DFT results

crystal; symmetry; theory; remark; excess enthalpy over a mechanical mixture of P4/nmm ZrOTe and P4/nmm ZrOS [meV atom⁻¹]
Zr2O2TeS; Imma, orthorhombic; rev-vdW-DF2; doubtful: the cell and its end members may not have kept one structure; 57.95
Zr4O4TeS3; I4mm, tetragonal; HSE06+D3; doubtful: the cell and its end members may not have kept one structure; 69.11